DFT results

r2SCAN+rVV10 gives Be₂CdS₃ (space group Fdd2) a CBM effective mass of 0.43 m₀.

r2SCAN+rVV10, without spin-orbit coupling, over all directions gives AlInSrSe₄ (space group P4/nbm) a CBM effective mass of 0.29 m₀.

r2SCAN+rVV10, without spin-orbit coupling, over all directions predicts that In₂TeS₂ (space group I4₁md) has a CBM effective mass of 0.25 m₀.

HSE06 with spin-orbit coupling where it matters, over all directions predicts that Sn3WO6 (space group C2/c) (carriers: electrons) has a CBM effective mass of 0.78 m₀.

r2SCAN+rVV10 predicts that BiGaO3 (space group Pcca) has a CBM effective mass of 0.36 m₀.

r2SCAN+rVV10 predicts that PrMnO4 (space group I41/amd) has a CBM effective mass of 5.79 m₀.

r2SCAN meta-GGA predicts that TbCl₂F (space group C2/c) has a CBM effective mass of 1.83 m₀.

HSE06 with spin-orbit coupling where it matters, over all directions predicts that TaBaO₂N (space group P4/mmm) has a CBM effective mass of 0.39 m₀.